Crystal & Symmetry & System & Functional & Remark & Surface energy [J/m2] \\
\hline
Sn3Mg6Sr2 & P-62m & (10-10)-oriented surface, film thickness 22.4 Å & vdW-DF2 & doubtful: it includes the strain energy of another functional's geometry & 0.6 \\
NiRh3 & Pmmm & (110)-oriented surface, film thickness 10.8 Å & PET-OMat-S (machine-learned potential) & - & 2.0 \\
Ni2RhBa2 & R-3m & (11-20)-oriented surface, film thickness 8.5 Å & HSE & doubtful: it includes the strain energy of another functional's geometry & 0.7 \\
ordered Rb0.5K0.5SbS2 & C2 & (100)-oriented surface, film thickness 15.2 Å & HSE & - & 0.2 \\
ordered TiW0.5Mo0.5C2 & R3m & (11-20)-oriented surface, film thickness 7.6 Å & GGA-PBEsol & doubtful: the cell isn't fully relaxed & 3.2 \\
LiAlSi2O6 & C2/c & (001) surface, 7.4 Å film & GGA-PBEsol & - & 1.5 \\
Hf3P & Cmcm & (010) surface, 5.1 Å film & PET-MAD-S 1.6 (machine-learned potential) & - & 2.1 \\
ordered BaSn0.5Ge0.5 & Amm2 & (010)-oriented surface, film thickness 7.7 Å & r²SCAN & - & 0.8 \\
GaHf4GeC2 & P-6m2 & (11-20)-oriented surface, film thickness 4.9 Å & MACE-MPA-0 (machine-learned potential) & - & 2.0 \\
AuPtTi & I4mm & (110)-oriented surface, film thickness 9.4 Å & GGA-PBEsol & - & 1.6 \\
NiPt5GeSi2 & Amm2 & (010)-oriented surface, film thickness 5.8 Å & HISS & doubtful: it includes the strain energy of another functional's geometry & 1.9 \\
AlZnCuPd & P4mm & (110)-oriented surface, film thickness 10.7 Å & MACE-MPA-0 (machine-learned potential) & - & 1.1 \\
CrRh3 & Pm-3m & (111) surface, 6.5 Å film & DFT-LDA & doubtful: it includes the strain energy of another functional's geometry & 2.8 \\
Al4NiIr2Ru & P4mm & (110)-oriented surface, film thickness 6.3 Å & HSE & doubtful: it includes the strain energy of another functional's geometry & 2.3 \\
Ca3ZrPd4 & P4/mmm & (110) surface, 4.8 Å film & r²SCAN & - & 0.9 \\
Sn6Ru4Ca & I-42m & (001)-oriented surface, film thickness 4.9 Å & HSE & doubtful: it includes the strain energy of another functional's geometry & 1.5 \\
InAlBSb3 & Cm & (010) surface, 4.2 Å film & DFT-LDA & doubtful: it includes the strain energy of another functional's geometry & 0.5 \\
RhNi4 & I4/m & (101) surface, 9.0 Å film & r2SCAN+rVV10 & doubtful: it includes the strain energy of another functional's geometry & 2.9 \\
SnNiPdTi & F-43m & (110)-oriented surface, film thickness 8.8 Å & GGA-PBEsol & - & 1.5 \\
Co3Ta & I4/mmm & (100)-oriented surface, film thickness 7.2 Å & GGA-PBEsol & - & 3.3 \\
BiCs2F6 & P-3m1 & (10-10)-oriented surface, film thickness 16.8 Å & HSE & doubtful: it includes the strain energy of another functional's geometry & 0.1 \\
IrTiGe & Pnma & (001)-oriented surface, film thickness 11.0 Å & HSE & doubtful: it includes the strain energy of another functional's geometry & 2.3 \\
Cu2NiMn & I4/mmm & (100)-oriented surface, film thickness 3.5 Å & GGA-PBEsol & - & 2.1 \\
LaBaNO & R3m & (11-20)-oriented surface, film thickness 9.4 Å & r²SCAN & - & 1.0 \\